First-principles data

| crystal | space group | system | method | calculated band gap [eV] | measured |
|---|---|---|---|---|---|
| PtNiCo2W2Ti2 | Cmmm | - | DFT (PBEsol) | 0.00 | - |
| Mo4W3Nb4 | - | (110)-oriented film, slab thickness of about 9 Å, surface indexed in the ordered cell | HSE06 hybrid DFT | 0.00 | - |
| Sn2Ca | - | (10-10)-oriented film, roughly 12 Å in thickness, outermost Sn sites occupied by Ga | HSE06 hybrid DFT | 0.00 | - |
| InSiTe3 | P-31m | ultrathin sheet, 1-layer | HSE12s | 1.46 | - |
| HfVO4 | - | (001) film, about 10 Å thick ({110} on the underlying tetragonal axes), with S for the outermost O | HISS | 0.00 | - |
| PbO | P63mc | - | HISS | 2.70 | PbO (tetragonal, P4/nmm): band gap = 1.9 eV (indirect) |
| TaRb3Se2Po2(110) surface | Fmm2 | 21.2 Å thick layer | SCAN+rVV10 | 1.73 | - |
| B3AlNAs2P | Amm2 | - | HSE06 hybrid DFT | 0.54 | - |